DFT results

| formula | space group | system | experiment | functional | remark | result |
|---|---|---|---|---|---|---|
| LiInF4 | Pbcn | (010) surface, 17.6 Å film | - | PBEsol+D3 | - | EA 6.22 eV |
| ScAlO3 | R3c | - | ScAlO3 (perovskite, Pnma): shear modulus = 140 GPa (isotropic aggregate value) | MACE-MPA-0 (machine-learned potential) | - | Voigt–Reuss–Hill shear modulus 102.8 GPa; E_VRH 259.0 GPa; C11 367.7 GPa; C12 159.9 GPa; C13 91.52 GPa; C33 249.0 GPa |
| tetragonal VTa2 | #139 | - | - | PBEsol | - | a 3.167 angstrom; unit cell dimension c 9.628 angstrom; density 14.20 g/cc; average nearest-neighbor distance 2.712 angstrom; smallest interatomic separation 2.712 angstrom |
| gallium monoarsenide (GaAs) | - | (110) surface plane, 6.0 Å thick film | bulk GaAs (F-43m): band gap = 1.4 eV (300 K) | LDA | - | computed energy gap 0.18 eV |
| trigonal NbTaCN | #156 | neutral vacant Ta site, 36-atom simulation cell, with respect to the elemental phases | - | PET-OMat-S (machine-learned potential) | - | formation energy 1.80 eV |
| zinc orthosilicate-II(110) slab | - | 9.9 Å thick film | - | PBEsol | - | surface formation energy 1.00 J m-2 |
| orthorhombic Li4SiCPN3 | #38 | - | - | PET-OMat-S (machine-learned potential) | - | highest zone-center phonon frequency of the computed cell 1941 cm^-1 |
| La8O4Se3S5 | P1 | - | - | PBE+D3(BJ) | doubtful | reciprocal of the direction-averaged inverse hole effective mass 0.829 m0 |
| monoclinic RhPtTe4 | #12 | - | - | PBE+D3(BJ) | - | mean Rh–neighbor distance (6 nearest neighbors) 2.649 angstrom; mean Pt–neighbor distance (6 nearest neighbors) 2.694 angstrom |
| monoclinic Al3Sc4YN8 | #6 | - | - | PBEsol | - | cell volume per atom 10.6 Å³/atom |
| cubic Te3Se5 | #221 | - | - | r²SCAN | doubtful: the cell and its end members may not have kept one structure | enthalpy of mixing ΔH_mix with respect to pure Pm-3m tellurium and Pm-3m selenium -7.899 meV atom⁻¹ |
| monoclinic SnSSe | #11 | nanosheet, 2-layer-thick film | - | r²SCAN | - | EA 5.24 eV |
| cubic tellurium (Te) | #221 | (001) surface plane, 16.0 Å thick film | Te (P3121): work function = 4.73 eV (thermal work function) | r²SCAN | - | work function φ 4.74 eV |
| tetragonal Zr3CN2(001) slab | #139 | 13.8 Å thick film | - | PBE | - | electronic density of states near the Fermi level (within about 0.2 eV) 0.266 states/eV per atom |
| ScBSe3 | I-4m2 | - | - | LDA | without LO-TO splitting | highest Γ-point phonon frequency 608 cm^-1 |
| orthorhombic platinum(IV) fluoride (PtF4) | #43 | (100) surface plane, 7.0 Å thick film | - | PBEsol | - | computed energy gap 0.00 eV |
| ZrTiSi4 | Amm2 | - | - | PBE | - | a 3.627 angstrom; b-axis lattice constant 3.622 angstrom; unit cell dimension c 14.23 angstrom; density 4.466 g/cc; average nearest-neighbor distance 2.544 angstrom; smallest interatomic separation 2.409 angstrom |
| hexagonal MoZrS4 | #187 | neutral Mo on the Zr site, 54-atom simulation cell | - | r2SCAN+D3(BJ) | - | electronic density of states near the Fermi level (within about 0.4 eV) 0.198 states/eV per atom |
| Mg3Cd | Pm-3m | - | Mg3Cd (P63/mmc): formation enthalpy = -22.6 kJ/mol (298 K) | LDA | - | E_f -0.08 eV per atom |
| BN | P-6m2 | sheet, 4 layers | BN (cubic, F-43m): electron affinity = -0.3 eV | PBEsol | doubtful | EA 1.70 eV |
| trigonal SnSi2Ge3(11-20) slab | #156 | 6.1 Å layer with hydrogen surface passivation | - | PBEsol | - | film thickness t between the outermost non-hydrogen atom centers 4.320 angstrom; closest contact distance among atoms other than hydrogen 2.386 angstrom |
| Al2PAs | P-4m2 | (100) surface, 13.9 Å film | - | PBE | - | surface formation energy 0.80 J m-2 |
| orthorhombic NiCoIrSi6(100) slab | #44 | 3.8 Å thick film | - | PBEsol | - | work function φ 4.81 eV |
| rhombohedral ordered In0.2Al0.8P | #160 | - | - | PBE+D3 | doubtful: it includes the strain energy of another functional's geometry | E_f -0.54 eV per atom |